Computed values

MgO3Sn2 (C2/m), -3% isotropic strain within the (001) plane by r2SCAN+D3(BJ) → electron effective mass 0.58 electron masses
Li2Nb6O30Ti7 (P3) by DFT-r2SCAN (remark: doubtful) → electron effective mass 2.10 electron masses
BiLaRb2S4 (P2/m) by DFT-r2SCAN → electron effective mass 0.43 electron masses
ZnInGaO4 (Imma) by DFT-r2SCAN → electron effective mass 0.23 electron masses; vs expt.: ZnInGaO4 (amorphous): electron mass = 0.34 m_e
CdI6K2Sn (R3), -2% isotropic strain within the (0001) plane by MGGAC → electron effective mass 0.37 electron masses
C3H9ISn (P2_1/m) by HSE06+D3 → electron effective mass 0.89 electron masses
Cd3HgTe4 (Fmm2), -0.75% axial strain in the [110] direction by DFT-PBEsol (remark: doubtful: it relaxed to a cell whose proportions differ from the given one's by over 8%) → electron effective mass 0.03 electron masses
GeMg2O4 (C2/m) by DFT-PBEsol → electron effective mass 0.32 electron masses
Br3CF3Ge (C2/m), 3 GPa by rVV10 → electron effective mass 1.39 electron masses
Mg2Sb2O7 (C2/m) by DFT-PBEsol → electron effective mass 0.33 electron masses
CClSb (I4mm), 1.5 GPa by HSE06+D3 → electron effective mass 0.76 electron masses
Au2CdS2Se2Si (C2) by mBJ → electron effective mass 0.28 electron masses
alpha-N (Pa-3), -1.2% axial strain in the [110] direction by rev-vdW-DF2 → electron effective mass 1.76 electron masses
BaCl3Rb (R-3) by DFT-r2SCAN → electron effective mass 0.48 electron masses
O5Ta2 (P-1), in the V2O5 lattice by rev-vdW-DF2 → electron effective mass 0.91 electron masses
Ag2Cl6InNa (R3) by optB88-vdW → electron effective mass 0.38 electron masses